First-principles data

CsCl-type PuTe was studied in GGA-PBEsol, where its θ<sub>D</sub> from the mean sound velocity equals 200.5 K.
Within AM05+SOC, NpH<sub>3</sub> in P-3m1, #164 is found to have a net spin moment of 0.00 μB/atom.
Within GGA-PBEsol, CaCuF<sub>6</sub> in R-3, #148 is found to have a net spin moment of 0.12 μB/atom.
Mn<sub>2</sub>InN in P6<sub>3</sub>/mmc, #194 was studied in SevenNet-0 (machine-learned potential) (remark: not the ground state), where its lowest ω<sub>opt</sub>(Γ) (< 0 if imaginary) equals -261.2 cm-1.